Formula  Space group  Method  Result
hexagonal YS₃H₃  #176  DFT-HSE06  theoretical band gap 3.22 eV
orthorhombic La₄SiSbN  #63  r²SCAN+rVV10  net magnetic moment 0.18 μB per atom
CdC2O4  P21/c  DFT-r2SCAN  nearest neighbours (C–O) 1.25 Å; nearest neighbours (Cd–O) 2.25 Å
orthorhombic GaRh₃V₁₂  #47  DFT-r2SCAN  electrons per atom (filled shells, V 3d) 3.9; band centre from the Fermi level (filled shells, V 3d) -1.75 eV; electrons per atom (filled shells, Rh 4d) 8.2; band centre from the Fermi level (filled shells, Rh 4d) -3.76 eV; electrons per atom (filled shells, Ga 4s) 1.2; band centre from the Fermi level (filled shells, Ga 4s) -7.46 eV